First-principles data

anatase-phase TiO2, epitaxial (101) film at +0.5% misfit strain, C2/m symmetry, axes referred to the undistorted anatase cell; LDA (remark: the same calculation in PBEsol on the r2SCAN+rVV10 structure missed its lab check); electronic contribution to the permittivity along a 6.95; b-axis optical permittivity 6.85; high-frequency dielectric constant along c 6.30
perovskite BaTiO3 with 1 Zr for Ti in 8 formula units, stress-free, space group R3m, pseudocubic axes a ≤ b ≤ c; PBEsol (remark: the same calculation in PBEsol on the r2SCAN+rVV10 structure missed its lab check); electronic contribution to the permittivity along a 5.75; b-axis optical permittivity 5.75; high-frequency dielectric constant along c 5.75
8-formula-unit perovskite SrTiO3 cell containing 1 Ti in place of Sr and 1 vacant Sr site, stress-free P1 cell, most stable ordering found, pseudocubic frame with a ≤ b ≤ c; PBEsol (remark: the same calculation in PBEsol on the r2SCAN+rVV10 structure missed its lab check; functionals give different space groups); electronic contribution to the permittivity along a 5.87; b-axis optical permittivity 5.97; high-frequency dielectric constant along c 5.30
(Sc + Ta)-doped rutile TiO2 (8-f.u. cell, Ti sites substituted with 1 Sc and 1 Ta), lowest-energy arrangement identified, zero stress, space group Cm (No. 8), axes of the ideal rutile cell with a ≤ b; LDA (remark: the same calculation in PBEsol on the r2SCAN+rVV10 structure missed its lab check; functionals give different space groups); electronic contribution to the permittivity along a 6.73; b-axis optical permittivity 6.73; high-frequency dielectric constant along c 7.75
(La, F) co-doped rutile TiO2 with 1 La replacing Ti and 1 F replacing O in 16 formula units, lowest-energy arrangement identified, zero stress, space group Cm (No. 8), axes of the ideal rutile cell with a ≤ b; PBEsol on r²SCAN+rVV10 geometries (remark: this method missed its lab check; the rutile cell is partly reconstructed; the rutile cell can't hold a distortion that may lower it); electronic contribution to the permittivity along a 6.62; b-axis optical permittivity 6.70; high-frequency dielectric constant along c 7.78
rutile TiO2 with 3 Ga for Ti and 3 Ta for Ti in 8 formula units, one quasi-random cell, stress-free, space group Imm2, the ideal rutile cell's axes a ≤ b; PBEsol on r²SCAN+rVV10 geometries (remark: this method missed its lab check); electronic contribution to the permittivity along a 5.48; b-axis optical permittivity 5.48; high-frequency dielectric constant along c 5.93
Al-doped, O-deficient anatase TiO2 (2 Al_Ti + 1 V_O in 8 f.u.), lowest arrangement found, (101) film at 0% biaxial strain, space group P-1, the ideal anatase cell's axes; LDA (remark: the same calculation in PBEsol on the r2SCAN+rVV10 structure missed its lab check; the anatase cell is partly reconstructed; for one orientation of the dopants; its symmetry isn't settled); electronic contribution to the permittivity along a 5.54; b-axis optical permittivity 5.61; high-frequency dielectric constant along c 5.64
BaTiO3 (perovskite, 8 f.u. cell, 5 Ca in place of Ba), single SQS, fully relaxed, space group Pmm2, pseudocubic a ≤ b ≤ c; LDA (remark: the same calculation in PBEsol on the r2SCAN+rVV10 structure missed its lab check); electronic contribution to the permittivity along a 6.20; b-axis optical permittivity 6.21; high-frequency dielectric constant along c 5.63